Calculations on Sc2HfAl (space group P4/mmm) with r2SCAN yield a rigidity modulus of 50.2 GPa, a modulus of elasticity in tension of 125 GPa, a ν of 0.25, a density ρ of 5.74 g/cm^3, a bulk modulus under hydrostatic loading of 82.2 GPa and a Ranganathan–Ostoja-Starzewski anisotropy index of 3.2.

With r2SCAN+U, we obtain for Y2MgVO6 (space group P2_1/c) a stiffness coefficient c44 of 120 GPa, a stiffness coefficient c55 of 84.7 GPa, a stiffness coefficient c66 of 87.4 GPa, a stiffness coefficient c15 of -16.3 GPa, a stiffness coefficient c25 of -4.2 GPa and a stiffness coefficient c35 of 1.2 GPa.